Simulation summary

## m-ZrO2, iron atom occupying a zirconium lattice site (Fe_Zr), minimum-energy configuration at every charge state
HSE06 results
remark: the supercell may bias an open shell's anisotropy; not checked against measurements
CTL (-1/-2) referenced to the valence band edge, cell volume changed hydrostatically by -1.5%: 3.563 eV
CTL (-1/-2) referenced to the valence band edge, cell volume changed hydrostatically by +1.5%: 3.398 eV
(-1/-2) charge transition level above the VBM at -2% biaxial strain in the (001) plane: 3.775 eV
(-1/-2) charge transition level above the VBM at +2% biaxial strain in the (001) plane: 3.234 eV
ε(-1/-2) − E_VBM under [100] uniaxial stress at -1% strain: 3.538 eV
ε(-1/-2) − E_VBM under [100] uniaxial stress at +1% strain: 3.407 eV

## SrAu2Ge2 (I4/mmm), r2SCAN structure
LAK + Boltzmann transport with a constant mean free path results
remark: the same calculation in r2SCAN missed its lab check
weak-field ordinary Hall coefficient at 295 K with the magnetic field along the a axis: 1.33 ×10⁻¹⁰ m³/C
low-field ordinary Hall coefficient RH at 295 K for B ∥ c: -2.44 ×10⁻¹⁰ m³/C
direction-averaged initial slope dρ_H/dB of the ordinary Hall resistivity at 295 K (negative if electron-like): 0.074 ×10⁻¹⁰ m³/C

## H-covered Si(001)-(2×1) with unrebonded SB step edges, apart from the reacting sites, reaction Br* + H* → HBr(g) (recombinative desorption) at two neighbouring atoms of a step's edge (Ge-Br and Ge-H), surface supercell of 4.73 nm²
HSE06-D3(BJ)//r2SCAN+rVV10 with a ωB97M-V cluster correction results
remark: r2SCAN+rVV10 missed its lab check on barriers; a spin crossing wasn't calculated; a state with two lone dangling bonds may have a lower, spin-polarized form; the saddle may be that of another motion
barrier height: 2.62 eV
reverse activation barrier measured from the adsorbed final state: 0.03 eV

## isolated neutral Bi–Bi atom pair, lowest-energy spin-unrestricted solution found
scalar-relativistic LDA results
remark: unlike r2SCAN's
number of unpaired electrons (nα − nβ) at r = 0.7 Å: 4

## reaction Co(iPr-dad)2(g) + 3/2 Si2Cl6(g) → CoSi(s) + 2 SiCl2(g) + 2 CH3CN(g) + 3/2 C2H4(g) + 9/2 C2H2(g) + 5 HCl(g) + 2 NH3(g), iPr-dad: 1,4-diisopropyl-1,4-diazabutadiene
r2SCAN+rVV10//rev-vdW-DF2 results
remark: this method missed its lab check, putting depositions too far uphill
ΔE_elec of reaction: 22.18 eV
ΔG_rxn (200 °C, each gas at 1 bar): 9.69 eV
ΔG_rxn (300 °C, each gas at 1 bar): 7.39 eV
ΔG_rxn (400 °C, each gas at 1 bar): 5.11 eV

## HF + Y(OH)2(OYCl2(H2O))(H2O) → YFCl2(H2O) + Y(OH)3(H2O) in aqueous solution, 1 mol dm⁻³ in pure water, undissociated forms, no explicit solvent
LC-ωPBE-D3(BJ)/SMD//B3LYP-D4 results
remark: checked against only a few measurements; the continuum hydrates HF too weakly
ΔG of reaction (25 °C): -24.2 kJ mol⁻¹

## HfO2 (Pca21), hydrogen interstitial (H_i), charge 0, spin 1/2, about C1 symmetry, nucleus: Hf with 7 O at 2.04 to 2.32 Å and 1 H at 2.30 Å, 2.3 Å from the atom with the most spin
r2SCAN on HSE06 geometries results
remark: hardly checked against measurements for such a metal; this charge is never the stable one; the electron may be partly the host's own; the orbital term is left out, and may be large; the isotropic part lacks core polarization
isotropic hyperfine coupling constant of ¹⁷⁷Hf: -15.4 MHz
¹⁷⁷Hf dipolar HFC A_dip (A∥ = A_iso + 2A_dip): 2.04 MHz

## clean Ru(0001) surface, surface Ru atom (bonded to 9 Ru, and to Ru of the adsorbate; level with the adsorbate-free surface's top heavy atom; one of 2 alike) beside reacted RuCp2 (split into C10H9Ru (on Ru) and H (on Ru)), coverage 0.99 × 10¹⁴ cm⁻²
r2SCAN+rVV10 results
remark: other products may be lower
shortest Ru–Ru bond length: 2.57 Å
maximum bond distance r_max(Ru–Ru): 2.73 Å
bond length from surface Ru to adsorbate Ru: 2.84 Å

## a-In–Ga–Zn–O with cation ratio In:Ga:Zn = 4:1:1, In atom (bonded to 5 O; 3.70 Å from the defect) at interstitial H (charge -1; as a hydroxyl; nearest metals Ga at 2.5 Å, Zn at 2.7 Å, In at 2.7 Å, Zn at 3.1 Å and In at 3.2 Å)
r2SCAN results
remark: such values missed their lab check, which had only other elements; a learned potential made the glass; it may ionize in a larger cell; metals trap two of the electrons, and in HSE06 such forms are almost never as stable as charge +1
¹¹⁵In NQCC (C_Q): 84 MHz
electric field gradient asymmetry parameter: 0.78

## InGaZnO4 in the amorphous state, O atom (bonded to 1 In, 1 Ga and 2 Zn; 3.50 Å from the defect) at an O vacancy (charge 0; the missing O was bonded to 1 Ga and 3 Zn; nearest metals Ga at 1.5 Å, Zn at 1.5 Å, Zn at 2.6 Å, Zn at 2.7 Å and Ga at 3.6 Å)
r2SCAN results
remark: not checked against measurements; a learned potential made the glass; with the core hole its sign may differ
O 1s XPS binding energy shift (initial-state approximation) referenced to the mean of all O sites in the defect-free film: 0.76 eV
O 1s binding energy shift in the initial-state approximation, relative to the same atom without the defect: 0.21 eV

## an O vacancy in amorphous In-Ga-Zn oxide (In:Ga:Zn = 3:1:1), 168-atom sample no. 1, Fermi level at the conduction band minimum, against ½O2
r2SCAN results
remark: a learned potential made the glass; not checked against measurements
E_f at the most stable site (q = +2): 1.52 eV
E_f at the most stable site (q = 0): 2.82 eV

## w-AlN, nitrogen vacancy (V_N), N↑ − N↓ equivalent to 0 μB at q = -1 and 1 μB at q = -2
DD-r2SCAN results
remark: the spin is unsure; a lower electronic state was found; the carrier changes its orbital on the way; a real capture probably passes through an excited state; such barriers missed their lab check, and real ones can be far lower
electron capture barrier from Marcus theory (initial charge state -1): 0.01 eV

## e + ZrF4(pyridine) → ZrF4⁻ + pyridine (dissociative attachment, gas phase), py: pyridine
B2GP-PLYP-D3(BJ)//ωB97X-D3(BJ) results
remark: not checked against measurements
thermochemical threshold Eth(0 K): 0.58 eV

## tetragonal (P42/nmc) phase of HfO2 doped with Be on 3.12% of cation sites, with 1.56% of the O sites vacant for charge compensation, epitaxial constraint: polar phase (111), biaxial strain +2%, orientation of lowest energy for this phase, 1 SQS, Hf31BeO63
PBEsol results
remark: not checked against measurements; the tetragonal cell is distorted, and is tetragonal only on average
shortest pseudocubic lattice parameter: 5.053 Å
intermediate pseudocubic lattice constant: 5.107 Å
longest pseudocubic lattice parameter: 5.175 Å

## Cu (Fm-3m), migration of the Pt_Cu–V_Cu pair, path: the lowest for long-range travel
PBEsol results
activation energy for migration: 1.19 eV

## substitutional Ge on the W site in freestanding 2H-WS2 monolayer
rev-vdW-DF2 results
remark: such values missed their lab check
charge-state transition level (1+/0) referenced to the VBM: -0.02 eV
charge-state transition level (1+/0) under the CBM: 1.89 eV
(+1/0) charge transition level relative to the vacuum level: -5.95 eV
charge-state transition level (0/1−) referenced to the VBM: 0.93 eV
charge-state transition level (0/1−) under the CBM: 0.94 eV
(0/-1) charge transition level relative to the vacuum level: -5.00 eV

## an O vacancy in a stack of amorphous HfO2 between TaN(001) electrodes, 7.7 Å from the electrode's outer plane at interface 1, in the amorphous HfO2, at a site bonded to 4 Hf, 8.0×10¹³ per cm²
HSE06 results
remark: one site in one model; only metastable here; another charge is nearly as low
charge state at the electrode Fermi level: 0.00 e
Bader charge transfer from defect to electrode, in electrons gained by the electrode: 0.00
d_min(Hf–Hf) across the vacancy: 3.01 Å

## clean germanium (001) surface with a 2×1 reconstruction, reaction As (adatom) + Ge (top layer) → As (top layer) + Ge (adatom) (an adatom's exchange into the top layer), surface supercell of 2.56 nm²
transition-state theory on HSE06-D3(BJ)//r2SCAN+rVV10 results
remark: not checked against measurements; its electronic state is in doubt
log10[k(300 °C)/s⁻¹]: 4.7
log10[k(400 °C)/s⁻¹]: 5.8
log10[k(500 °C)/s⁻¹]: 6.7

## gaseous CHCNH2, 10 Pa partial pressure, N2 buffer gas at 100 Pa
unimolecular rate theory on ωB97M(2)//PBE0-D3(BJ) results
remark: the same calculation in ωB97M-V missed its lab check on main-group rates; faster routes may be missing
log10 of the upper limit to the total single-step unimolecular decomposition rate in s⁻¹ at 100 °C: -35.1
log10 of the upper limit to the total single-step unimolecular decomposition rate in s⁻¹ at 200 °C: -24.6
log10 of the upper limit to the total single-step unimolecular decomposition rate in s⁻¹ at 300 °C: -17.9
log10 of the upper limit to the total single-step unimolecular decomposition rate in s⁻¹ at 400 °C: -13.2

## vacant O site in amorphous In–Zn oxide (In:Zn = 1:3), 153-atom model no. 2
HISS + transition-state theory with r2SCAN prefactors results
remark: a learned potential made the glass; not checked against measurements; the highest saddle's energy is only estimated
Ea of defect diffusion in charge state +2, 100–400 °C: 1.81 eV
lg(D0 / cm² s⁻¹), charge state +2, Arrhenius fit over 100–400 °C: -1.2

## aqueous cleavage of the Hf-O bond of Hf(OH)3-OAl(OH)2(H2O) (a cluster model of doped or mixed HfO2) by HF2⁻, explicit solvation by 3 extra H2O, etchant conc. 1 M, alternate mechanism to the lowest found, via initial addition of the new ligand to the metal
LC-ωPBE-D3(BJ)/SMD//B3LYP-D4 results
remark: this method missed its lab check; the metal has fewer neighbors than in many solids, so may react far more easily than its film; the metal may hold too few waters; ωB97M-V's barriers on metals are below measured ones; forms with a further bridge, which can be much lower, were left out
free energy of activation ΔG_act (25 °C, max. rise from reactants or any prior minimum): 66.4 kJ mol⁻¹

## gaseous IrBr2, name: iridium dibromide
ωB97X-D3(BJ) results
iridium–bromine distance (centre to ligand): 2.317 Å
bond angle ∠(Br–Ir–Br): 180 degrees

## ligand-exchange equilibrium [VO2(OH)2]⁻ + HF ⇌ [VO2F(OH)]⁻ + H2O in water
ωB97M-V/C-PCM//B3LYP-D4 with no outer waters results
remark: not checked against measurements, and ωB97M-V/SMD's mean absolute error on binding constants is 8.1 log units
decadic logarithm of Keq at 25 °C: 8.3

## alpha-Al
r2SCAN results
lattice parameter a: 3.995 Å
expt.: a = 4.049 Å (fcc, 293 K, 99.996% purity)

## freestanding Hf0.5Zr0.5O2 membrane with (010) faces and 6 cation layers, derived from the polar oIII polymorph (Pca2_1), adsorbate-free, polar along c, Hf and Zr ordered in alternate layers
r2SCAN+rVV10 results
remark: not checked against measurements
surface energy per unit area (mean of both faces): 2.20 J m⁻²
E_rel (reference: bulk monoclinic P21/c): 647.0 meV per cation
ΔE_bulk of the parent phase relative to the m-phase (P21/c): 38.7 meV per cation
magnitude of the vacuum-level offset between the two faces: 0.00 eV

## reaction Mo(CH3NCH2)(N(CH3)2)3* → Mo(N(CH3)2)3* + CH3NCH2* on Si-terminated hexagonal MoSi2(10-11)
r2SCAN+rVV10//rev-vdW-DF2 results
remark: this method puts whole depositions too far uphill
ΔE_rxn (species adsorbed separately): -1.31 eV

## hexagonal La2O3 (P-3m1), vacancy of La, net spin 1 μB at charge 0 and 0 μB at charge -1, in a metastable form at charge 0
HSE06 results
remark: the same atoms are lower as another defect; the host also self-traps holes; such energies were too low in their lab check
Franck-Condon photoionization energy for hole release from charge 0: 1.87 eV

## aqueous cleavage of the Si-C bond of Si(OH)3-CH2Cl (a cluster model of a low-k film, as made or after a plasma) by acid hydrolysis with H3O⁺, reactants plus 3 explicit H2O, etchant conc. 1 M, direct non-adduct route
r2SCAN-D4/SMD//B3LYP-D4 results
remark: this method missed its lab check; the change with temperature is unreliable; probably too high, as the hydronium must stay beside the bond
log10 of the per-bond transition state theory rate in s⁻¹ at 80 °C in 1 M etchant: -15.4
log10 of the per-bond transition state theory rate in s⁻¹ at 160 °C in 1 M etchant: -12.1

## tetragonal (P42/nmc) phase of Hf0.5Zr0.5O2 doped with La on 6.25% of cation sites, with 1.56% of the O sites vacant for charge compensation, epitaxial constraint: polar phase (001), biaxial strain -3%, orientation of lowest energy for this phase, 1 SQS, Hf15Zr15La2O63
r2SCAN+rVV10 results
remark: the tetragonal cell is distorted, and is tetragonal only on average
volume per cation site: 33.25 Å3
average in-plane stress (positive = tensile, negative = compressive): -9.7 GPa

## the gas-phase dissociative ionization e⁻ + InCl2(NMe2) → InCl2⁺ + NMe2 + 2 e⁻
CCSD(T)//ωB97X-D3(BJ) results
remark: not checked against measurements
thermochemical threshold Eth(0 K): 10.60 eV

## Mo2 cluster on Ti(0001), lowest in energy among the flat-lying isomers
PBEsol results
remark: includes a change of the slab's own moment; the program warned about an electronic state; the slab's magnetism may be an artefact
closest Mo···Mo contact within the cluster: 2.26 Å
shortest bond length to surface Ti: 2.38 Å
Σm_Hirshfeld over the cluster atoms (spin only): 0.0 μB
metal–support adhesion energy of the whole cluster, with the free cluster held in its adsorbed shape (positive if bound): 8.17 eV

## bixbyite In2O3, vacancy–fluorine complex (V_In–F_O), charge -2, on the In site with 6 O at 2.18 Å, atom: In with 5 O at 2.10 to 2.24 Å and 1 F at 2.21 Å, 2.2 Å from the defect
HSE06 ΔSCF on r2SCAN geometries results
remark: such values missed their lab check, which had only other elements
ΔEB(In 3d) relative to the same site in the perfect lattice: -0.52 eV
In 3d binding energy minus its site-averaged value in the defect-free lattice: -0.50 eV